DFT results

According to r2SCAN, pyrite-type RuS2 (Pa-3) has a magnetic moment of 0.00 μB per atom. At the r2SCAN level, Gd3InMo6O24 (P1) (remark: the magnetic order is undecided) shows a magnetic moment of 0.62 μB per atom. According to r2SCAN, Sr2BiO4 (Pbam) has a magnetic moment of 0.00 μB per atom. According to r2SCAN, GeSi3Ti2 (Pmmn) has a magnetic moment of 0.00 μB per atom. According to r2SCAN, Co6Fe (R-3m) has a magnetic moment of 2.05 μB per atom. At the r²SCAN+rVV10 level, ScAl(BO3)2 (R-3) shows a magnetic moment of 0.00 μB per atom. According to r2SCAN, Cu2ZnZr3 (Fd-3m) has a magnetic moment of 0.00 μB per atom. At the PBEsol level, HfNi2Rh (P4/mmm) shows a magnetic moment of 0.00 μB per atom. According to r2SCAN, OTi (Fm-3m) has a magnetic moment of 0.00 μB per atom. At the r2SCAN level, CN4Sc5 (I4/m) shows a magnetic moment of 0.00 μB per atom. At the r2SCAN level, CaAu4Sn12 (Im-3) shows a magnetic moment of 0.00 μB per atom. According to HSE06, triclinic NiO6V2 (remark: the magnetic order is undecided) has a magnetic moment of 0.00 μB per atom. At the r2SCAN level, Hf4N5Nb (I4/m) shows a magnetic moment of 0.00 μB per atom. According to r²SCAN+rVV10, C2CuN3 (Cmcm) has a magnetic moment of 0.00 μB per atom. At the r2SCAN level, CaGaIr2Si (P4/nmm) shows a magnetic moment of 0.00 μB per atom. According to r²SCANh, Ga16Ge8S7Te (I-4) has a magnetic moment of 0.00 μB per atom. According to r²SCAN+rVV10, SnTe2 (I4/mcm) has a magnetic moment of 0.00 μB per atom. According to HSEsol, CdMg24Te32Zn7 (P-43m) has a magnetic moment of 0.00 μB per atom. At the r2SCAN level, Ag2O3 (Fdd2) shows a magnetic moment of 0.00 μB per atom. According to r²SCAN+rVV10, Mg23Te32WZn8 (P-42m) has a magnetic moment of 0.00 μB per atom. At the r²SCAN+rVV10 level, BaFeF5 (P212121) shows a magnetic moment of 0.00 μB per atom. At the r²SCANh level, Al15InMg24N32 (P1) shows a magnetic moment of 0.00 μB per atom. According to r²SCAN+rVV10, Ca2GdO6Ru (C2/m) has a magnetic moment of 0.00 μB per atom. At the HSE06 level, AlCuMg2Se4 (I-42m) shows a magnetic moment of 0.00 μB per atom.